compound, space group, system, functional, remark, highest phonon wavenumber at q = 0 (without LO–TO splitting) [cm⁻¹]
CuGdO3, R-3c, -, SevenNet-0 (machine-learned potential), without LO-TO splitting, 534
Ag2ZnSnSe3Te, Cm, -, N12, without LO-TO splitting, 217
SnSc4Se3, Cmmm, -, DFT-PBEsol, without LO-TO splitting, 264
LiO2I, Cmcm, -, MACE-MPA-0+D3(BJ) (machine-learned potential), without LO-TO splitting, 673
ScY3La2O9, P3m1, -, SevenNet-0+D3(BJ) (machine-learned potential), without LO-TO splitting, 607
Ga2CuPSe2, I-4m2, -, DFT (LDA), without LO-TO splitting, 363
C8H5NiS5, P21, at 6 GPa, rVV10, without LO-TO splitting, 3224
CuV2Ti, P4mm, -, PET-OMat-S (machine-learned potential), without LO-TO splitting, 263
Bi2NiRuTi2, I-42d, -, DFT-PBEsol, without LO-TO splitting, 259
AlZnHf2, Amm2, -, MACE-MPA-0 (machine-learned potential), without LO-TO splitting, 282
TaNbGe, P-62m, -, PET-OMat-S (machine-learned potential), without LO-TO splitting, 301
SnGa2CdAs4, I-42m, -, PET-OMat-S+D3(BJ) (machine-learned potential), without LO-TO splitting, 239
C18H10Cl2N2O4, P21/c, -, PET-MAD-S 1.6+D3(BJ) (machine-learned potential), without LO-TO splitting, 3219
C12H16NiO2S8, P-1, -, PET-MAD-S 1.6+D3(BJ) (machine-learned potential), without LO-TO splitting, 3115
Sn5Pd4Co, P4/mmm, -, MACE-MPA-0 (machine-learned potential), without LO-TO splitting, 161
ZnHg5S4Te2, P3m1, -, DFT-PBEsol, without LO-TO splitting, 300